When ordered GaP0.5As0.5 (R3m, no. 160) is calculated with GGA-PBEsol, the mean atomic volume is 21.3 A^3/atom.
We ran PET-OMAD-S (machine-learned potential) on LiAg3 (I4/mmm, no. 139) and found that its mean atomic volume is 16.0 A^3/atom.
We ran GFN1-xTB (tight binding) on In5NP4 (R3m, no. 160) and found that its mean atomic volume is 24.8 A^3/atom.
When TaSiC2 (Pm, no. 6) (-2% isotropic strain within the (001) plane) is calculated with MACE-MPA-0 (machine-learned potential), the mean atomic volume is 12.0 A^3/atom.